| crystal | functional | remark | ΔE_seg (reference: most stable solute site in bulk Ru, negative = segregation favored) [eV] |
|---|---|---|---|
| Cu diffusion along the Σ7 (21-30)[0001] symmetric tilt grain boundary in hcp Ru | DFT (PBEsol) | the same calculation in r2SCAN missed its lab check | -0.76 |